DFT results

- MgHf3Pd12 (P4/mmm), neutral Hf vacancy (site 2 of 2), 32-atom cell, from the pure elements: OFR2 (remark: doubtful: it includes the strain energy of another functional's geometry) E$_f$ 5.46 eV
- Zn4SSe3 (I-42m), neutral Se vacancy (site 1 of 2), 32-atom cell, from the pure elements: DFT (PBEsol) E$_f$ 3.50 eV
- CuIrGeS4 (Imma), neutral H interstitial, 28-atom cell, from the pure elements: r2SCAN meta-GGA E$_f$ 1.43 eV
- CuC4N2H4Cl2, neutral Cl vacancy in a sheet, 26-atom cell, from the pure elements: r2SCAN meta-GGA E$_f$ 1.50 eV
- Ru$_2$Mo$_2$CN (Pm, No. 6), Ru$_{\mathrm{Mo}}^{0}$ (next to 2 C and 1 N), relative to the pure elements, supercell of 36 atoms: r2SCAN meta-GGA E$_f$ 0.84 eV
- IrLi$_2$Na$_2$O$_4$ (C2/m, No. 12), V$_{\mathrm{O}}^{0}$ (4-fold site), relative to the pure elements, supercell of 27 atoms: MACE-MPA-0 (machine-learned potential) E$_f$ 4.03 eV
- AlMg$_7$ (I4/mmm, No. 139), Mg$_{\mathrm{i}}^{0}$, 40-atom simulation cell, Al-rich chemical potentials: r2SCAN meta-GGA (remark: doubtful) E$_f$ 1.80 eV
- Mo$_8$W (I4/mmm, No. 139), W$_{\mathrm{Mo}}^{0}$ (next to 8 Mo), 27-atom simulation cell, W-rich chemical potentials: r2SCAN+SOC (remark: doubtful: it includes the strain energy of another functional's geometry) E$_f$ 0.02 eV
- NaLi2BiBr6 (R3), neutral Bi-on-Li antisite (site 1 of 2), 40-atom cell, from the pure elements: MACE-MPA-0 (machine-learned potential) E$_f$ 3.67 eV
- In2GaAl2N5 (I-4m2), neutral Ga-on-Al antisite, 50-atom cell, from the pure elements: DFT (PBEsol) E$_f$ 1.71 eV
- manganese thiochromite (MnCr$_2$S$_4$) (P$\bar{1}$, No. 2), V$_{\mathrm{S}}^{0}$ (4-fold site), relative to the pure elements, supercell of 28 atoms: DFT-LDA (remark: doubtful: it includes the strain energy of another functional's geometry) E$_f$ 2.87 eV
- Ni$_2$PtFe (I4/mmm, No. 139), Ni$_{\mathrm{Fe}}^{0}$ (site 2 of 2), relative to the pure elements, supercell of 48 atoms: MACE-MPA-0 (machine-learned potential) E$_f$ 0.37 eV
- ScY$_3$La$_2$Te$_6$ (P$\bar{1}$, No. 2), La$_{\mathrm{i}}^{0}$, relative to the pure elements, supercell of 36 atoms: r2SCAN+D3(BJ) E$_f$ 1.97 eV
- ordered In$_{0.625}$Al$_{0.375}$P$_{0.375}$As$_{0.625}$ (Pm, No. 6), V$_{\mathrm{As}}^{0}$ (site 4 of 5), relative to the pure elements, supercell of 32 atoms: DFT-LDA (remark: doubtful: it includes the strain energy of another functional's geometry) E$_f$ 3.54 eV
- Cr$_5$V$_3$ (Cmmm, No. 65), v$_{\mathrm{Cr}}^{0}$ (site 1 of 3), 32-atom simulation cell, V-rich chemical potentials: r2SCAN meta-GGA E$_f$ 4.19 eV
- ordered Sn$_{0.4375}$Ge$_{0.5625}$ (P1, No. 1), Sn$_{\mathrm{Ge}}^{0}$ (site 8 of 9), 32-atom simulation cell, Sn-rich chemical potentials: optPBE-vdW (remark: doubtful: it includes the strain energy of another functional's geometry) E$_f$ 0.19 eV
- AlAu$_5$Mg (P4/mmm, No. 123), V$_{\mathrm{Mg}}^{0}$, relative to the pure elements, supercell of 28 atoms: HSE06 hybrid DFT (remark: doubtful: it includes the strain energy of another functional's geometry) E$_f$ 2.16 eV
- Ba$_2$SeH$_2$ (P$\bar{3}$m1, No. 164), H$_{\mathrm{i}}^{0}$, relative to the pure elements, supercell of 30 atoms: vdW-DF-C09 (remark: doubtful: it includes the strain energy of another functional's geometry) E$_f$ 1.32 eV
- ordered GaP$_{0.125}$As$_{0.5}$Sb$_{0.375}$ (R3m, No. 160), V$_{\mathrm{Sb}}^{0}$ (site 2 of 3), relative to the pure elements, supercell of 48 atoms: r2SCAN meta-GGA (remark: doubtful) E$_f$ 2.52 eV
- lanthanum copper oxytelluride (LaCuOTe) (P4/nmm, No. 129), V$_{\mathrm{Te}}^{0}$, relative to the pure elements, supercell of 32 atoms: SevenNet-0 (machine-learned potential) E$_f$ 2.27 eV
- Rh$_6$HfGe$_3$P (P$\bar{6}$m2, No. 187), H$_{\mathrm{i}}^{0}$, relative to the pure elements, supercell of 33 atoms: PET-OMAD-S (machine-learned potential) E$_f$ 0.39 eV
- Mo$_4$NbSSe$_9$, Nb$_{\mathrm{Mo}}^{0}$ (next to 6 Se) in a sheet, relative to the pure elements, supercell of 30 atoms: r2SCAN+SOC (remark: doubtful: it includes the strain energy of another functional's geometry) E$_f$ -0.64 eV
- GaCoRuSi (F$\bar{4}$3m, No. 216), Ga$_{\mathrm{Si}}^{0}$, relative to the pure elements, supercell of 32 atoms: r2SCAN meta-GGA E$_f$ -0.09 eV
- Al$_{10}$Cu$_3$Ru$_2$ (P$\bar{1}$, No. 2), V$_{\mathrm{Al}}^{0}$ (site 1 of 5), relative to the pure elements, supercell of 30 atoms: r2SCAN meta-GGA E$_f$ 2.71 eV